| crystal | case | theory | remark | core-level Ge 2p binding-energy shift (relative to the mean line inside the Si0.5Ge0.5 without the defect) [eV] | initial-state part of the Ge 2p shift (relative to the mean line inside the Si0.5Ge0.5 without the defect) [eV] | final-state (screening) part of the Ge 2p shift (relative to the mean line inside the Si0.5Ge0.5 without the defect) [eV] |
|---|---|---|---|---|---|---|
| commensurately grown Si0.5Ge0.5 on the (001) surface of silicon | Ge atom (bonded to 3 Si at 2.41 to 2.43 Å; 2.1 Å from the defect's centre; 1.9 Å into the Si0.5Ge0.5 from the interface) at a Si vacancy (charge -2; 0.7 Å into the Si0.5Ge0.5 from the interface) in a stack | PBEsol ΔSCF on HSE06 geometries | atoms' shifts narrowly missed their lab check; one small model of the interface | -1.09 | -1.06 | -0.03 |